First-principles data

| Crystal | Case | Method | Remark | Electric quadrupole coupling constant C_Q of the O-17 nucleus [MHz] | ηQ |
|---|---|---|---|---|---|
| amorphous InGaZnO4 (cooled at 270 K/ps) | O atom (bonded to 2 In and 1 Ga at 1.81 to 2.18 Å), defect-free, quenched sample 8 | r²SCAN | such values missed their lab check; a learned potential made the glass | 4.91 | 0.04 |